First-principles data

Task: estimate the DFT-HSE06 result for the (10-10) surface of SiSn (space group P-3m1) (3.7 Å film, hydrogen-capped).
Answer: distance between the film's outermost nuclei other than H 2.475 Å and shortest distance between two atoms other than H 2.329 Å

Task: estimate the DFT-r2SCAN result for the (110) surface plane of ordered Sn0.25Ge0.75 (space group I-42d, no. 122) (H-terminated 4.2 Å slab).
Answer: distance between the film's outermost nuclei other than H 2.172 Å and shortest distance between two atoms other than H 2.429 Å

Q: What does DFT-HSE06 give for the (001) surface plane of Ge2Si (space group P2/m, no. 10) (H-terminated 9.7 Å slab)?
A: The distance between the film's outermost nuclei other than H is 7.158 Å and the shortest distance between two atoms other than H is 2.359 Å.

Task: estimate the DFT-r2SCAN result for the (10-10) surface of SnGe (space group P63mc) (7.5 Å film, hydrogen-capped).
Answer: distance between the film's outermost nuclei other than H 6.131 Å and shortest distance between two atoms other than H 2.632 Å

Q: What does DFT-HSE06 give for the (110) surface of Ge2Si3 (space group C2/c) (9.4 Å film, hydrogen-capped)?
A: The distance between the film's outermost nuclei other than H is 8.693 Å and the shortest distance between two atoms other than H is 2.337 Å.